Calculated properties

formula  symmetry  theory  refractive index in the long-wavelength limit  electronic dielectric constant  index of refraction at 589 nm  long-wavelength refractive-index anisotropy  birefringence (λ = 589 nm)  V<sub>d</sub>
YBO<sub>2</sub>Se  Cmc2<sub>1</sub>, No. 36  r2SCAN shifted to the HSE06 gap  1.99  3.96  2.07  0.257  0.334  16